LDA run on monoclinic ordered Cu2CdSiTe0.5Se3.5 [No. 8] (remark: doubtful: it includes the strain energy of another functional's geometry) finished: alloy formation enthalpy from the Aem2 parent compounds Cu2CdSiTe4 and Cu2CdSiSe4 = 4.496 meV per atom